Computed values

1. amorphous Al2O3 with 7.2 OH per nm², surface Al atom (bonded to 4 O, and to C of the adsorbate; 1.7 Å below the adsorbate-free surface's top heavy atom) beside intact adsorbed 1,3-dimethylimidazol-2-ylidene, coverage 0.90 per nm²: r2SCAN ΔSCF on r2SCAN+rVV10 geometries (remark: one small patch, and a learned potential made the glass; the surface is metastable, as it has a lower form; its calibration, in a metal, may not carry over) Al 2p3/2 XPS binding energy referred to the vacuum level of the surface before adsorption and calibrated to a single measured peak 79.58 eV